DFT results

Compound & Symmetry & Case & Method & Remark & Result \\
\hline
Cu$_2$CdSiTeSe$_3$(001) slab & Cm & outermost layer half a layer of Cu, subsurface Te, from the bulk band edges & r²SCAN & - & electron affinity χ 3.87 eV \\
perovskite GdTiO$_3$(001) slab & - & outermost layer 2 O, subsurface O & r²SCAN & - & isotropic surface stress f (tensile positive) 3.7 N/m \\
Ba4Al3Ge5 & P-6m2 & (0001) surface, ending in Ba over AlGe and Ba & r²SCAN & - & E$_{vac}$ − E$_F$ 2.65 eV \\
CaGe$_2$O$_5$ & Pbam & O-site vacancy, Wyckoff 4f, x = 0, y = 0.5, z = 0.29 & r2SCAN with HSE06 band edges & further charges may be stable & zero-phonon line (ZPL) for hole capture at q = 0 3.33 eV; reorganisation energy λ for hole capture by a centre of charge 0 1.47 eV; ⟨ħω⟩ (h⁺ capture, initial q = 0) 55 meV; lower limit of the Huang-Rhys parameter for hole capture at q = 0 26.5; classical energy barrier for hole capture by multiphonon emission at charge 0 0.59 eV; E$_{em}$ (radiative h⁺ capture, initial charge 0) 1.86 eV \\
InAl$_2$Sb$_3$(010) slab & Cc & outermost layer InAlSb$_2$, subsurface Al$_2$Sb$_2$ & r2SCAN+rVV10 & - & outward relaxation of surface Sb atoms relative to the slab center 0.28 Å; outward relaxation of surface In atoms relative to the slab center -0.52 Å; outward relaxation of surface Al atoms relative to the slab center -0.58 Å \\
η-carbide-type Ti$_3$Cu$_3$O & - & In in dilute solid solution & r²SCAN & it replaces Cu; with a chemical potential of -0.02 eV for the replaced atom & enthalpy of solution from the pure element 0.04 eV \\
YRhB$_4$ & Pbam & neutral Rh-site vacancy, under rhodium-rich conditions & r²SCAN & - & defect formation enthalpy ΔH$_f$ 2.27 eV \\
Rb$_2$PbCr$_2$O$_8$(01$\bar{1}$2) slab & R$\bar{3}$m & outermost layer Rb, subsurface O and O & r²SCAN & - & E$_{surf}$ 0.31 J/m² \\
Y3Mg3PtZn2 & P-62m & (11-20) surface, ending in half a plane of Mg over 2 Mg and, on the other side, ending in half a plane of Mg over 2 Y & r²SCAN & - & averaged surface energy E$_{surf}$ 1.15 J/m²; mean tensile surface stress averaged over in-plane directions 1.0 N/m \\
Tm$_6$Ni$_2$Ga(100) slab & Immm & outermost layer Tm, subsurface Tm and Tm$_2$Ni$_2$Ga & r²SCAN & - & E$_{surf}$ 1.29 J/m² \\
L12 Pt$_3$Ag(110) slab & - & outermost layer half a layer of Pt, subsurface PtAg & r²SCAN & - & outward relaxation of surface Pt atoms relative to the slab center -0.29 Å \\
Ra$_2$SrSe$_3$ & P$\bar{3}$m1 & Li replacing Sr & r2SCAN+rVV10 with HSE06 band edges & further charges may be stable & (0/-) thermodynamic transition level above the valence band edge 0.74 eV; (0/-) thermodynamic transition level below the conduction band edge 2.22 eV \\
CaBiO$_2$Cl & P2$_1$/m & Cl$_\text{i}$ migration, ion charge: -1, path: the easiest & HSE06 on a learned potential's paths & - & activation energy for migration 0.02 eV \\
wurtzite-stannite Cu2ZnGeS4 & Pmn21 & Zn on Ge's site & r2SCAN with HSE06 band edges & - & (0/-) thermodynamic transition level above the valence band edge 0.12 eV; (0/-) thermodynamic transition level below the conduction band edge 1.66 eV; (-/2-) thermodynamic transition level above the valence band edge 0.47 eV; (-/2-) thermodynamic transition level below the conduction band edge 1.30 eV \\
MgF2 & Pbcn & (001) surface, ending in F over Mg, from the bulk band edges & HSE06 & - & electron affinity χ 1.26 eV \\
β-silver metavanadate & Cm & Ag self-interstitial & HSE06 & further charges may be stable & (+/0) thermodynamic transition level above the valence band edge 2.22 eV; (+/0) thermodynamic transition level below the conduction band edge 0.63 eV \\
gallium nitride & - & interstitial Cr & HSE06 & further charges may be stable & E$_{ZPL}$ (electron capture, initial charge +3) 1.80 eV; Franck-Condon shift d$_{FC}$ for capture of an electron by a center of charge +3 0.73 eV; mean phonon energy E$_{ph}$ for capture of an electron by the +3 charge state 73 meV; lower bound to the Huang-Rhys S factor for electron capture at a centre in charge state +3 10.1; classical NMP barrier (e⁻ capture, initial charge state +3) 0.39 eV; PL band maximum ħω_max for radiative capture of a CBM electron in charge state +3 1.06 eV \\
YPtSb & F-43m & (311) surface, ending in half a plane of Y over Sb, from the bulk band edges & r²SCAN & - & ionization potential (IP) 3.10 eV \\
Mg$_5$Ta$_3$N$_8$(0001) slab & R$\bar{3}$m & outermost layer half a layer of Mg, subsurface 4 N & r²SCAN & - & averaged surface energy E$_{surf}$ 2.18 J/m²; mean tensile surface stress averaged over in-plane directions -1.8 N/m \\
antimony(III) oxide & Pccn & N replacing O, 8e site, x = 0.15, y = 0.06, z = 0.86, in the growth limit that most favours the defect & r2SCAN with HSE06 band edges & - & E$_{form}$ at the VBM (q = +1) 2.16 eV; E$_{form}$ at the VBM (q = 0) 2.74 eV; E$_{form}$ at the VBM (q = -1) 3.45 eV \\
alpha-sodium aluminum hexahydride(10$\bar{1}$) slab & - & outermost layer H, subsurface H, from the bulk band edges & r²SCAN & - & ionization potential (IP) 5.03 eV \\
Th$_2$AlH$_4$(110) slab & I4/mcm & outermost layer Th$_2$H$_4$, subsurface 2 H and, on the other side, outermost layer 2 H, subsurface Th & r²SCAN & - & averaged surface energy E$_{surf}$ 1.27 J/m²; mean tensile surface stress averaged over in-plane directions -0.1 N/m \\
wurtzite indium phosphide(21$\bar{3}$0) slab & - & outermost layer InP, subsurface InP & r2SCAN+rVV10 & - & calculated E$_g$,surf 1.13 eV \\
Zn3O(SO4)2 & P21/m & Cu on Zn's site, site 2a at 0 0 0 & r2SCAN with HSE06 band edges & - & (+/0) thermodynamic transition level above the valence band edge 0.90 eV; (+/0) thermodynamic transition level below the conduction band edge 4.72 eV; (0/-) thermodynamic transition level above the valence band edge 3.66 eV; (0/-) thermodynamic transition level below the conduction band edge 1.96 eV \\
AgGaSeS & I2$_1$2$_1$2$_1$ & S-site vacancy & r2SCAN with HSE06 band edges & - & number of unpaired electrons in the +2 charge state 0.00; number of unpaired electrons in the 0 charge state 0.00; number of unpaired electrons in the -1 charge state 1 \\
Li$_2$In(110) slab & Cmcm & outermost layer Li, subsurface Li and In & r²SCAN & - & E$_{vac}$ − E$_F$ 2.83 eV \\
anatase titanium dioxide & I4$_1$/amd & complex formed by N replacing O and Al replacing Ti & r²SCAN & - & metastable (5+/4+) thermodynamic transition level above the valence band edge 0.29 eV; metastable (4+/3+) thermodynamic transition level above the valence band edge 1.59 eV; metastable (3+/2+) thermodynamic transition level above the valence band edge 1.64 eV; metastable (2+/+) thermodynamic transition level above the valence band edge 1.20 eV; metastable (-/2-) thermodynamic transition level above the valence band edge 1.30 eV \\
M'-yttrium tantalate & P2/c & Y self-interstitial & r2SCAN with HSE06 band edges & - & number of unpaired electrons in the +3 charge state 0.00; number of unpaired electrons in the +2 charge state 1; number of unpaired electrons in the +1 charge state 0.00; number of unpaired electrons in the 0 charge state 1; number of unpaired electrons in the -1 charge state 0.00 \\
Y2ZnO4 & C2/m & O vacancy, site 4i at 0.08 0 0.65 & r2SCAN with HSE06 band edges & further charges may be stable & zero-phonon line (ZPL) for hole capture at q = +1 3.59 eV; reorganisation energy λ for hole capture by a centre of charge +1 1.21 eV; ⟨ħω⟩ (h⁺ capture, initial q = +1) 45 meV; lower limit of the Huang-Rhys parameter for hole capture at q = +1 27.0; classical energy barrier for hole capture by multiphonon emission at charge +1 1.17 eV; E$_{em}$ (radiative h⁺ capture, initial charge +1) 2.38 eV \\
Mg$_4$Te$_3$S & Pmn2$_1$ & interstitial H, growth conditions giving the lowest defect formation energy & r2SCAN+rVV10 with HSE06 band edges & - & E$_{form}$ at the VBM (q = +1) 0.61 eV; E$_{form}$ at the VBM (q = -1) 3.47 eV \\
Ba$_2$FeGe$_2$O$_7$(100) slab & P$\bar{4}$2$_1$m & outermost layer Ba, subsurface O and GeO, from the bulk band edges & HSE06 & - & electron affinity χ -0.32 eV \\
FePS & P2$_1$/c & Cl replacing S & r2SCAN with HSE06 band edges & - & luminescence band width at 300 K for capture of a hole by the defect with charge 0 0.24 eV \\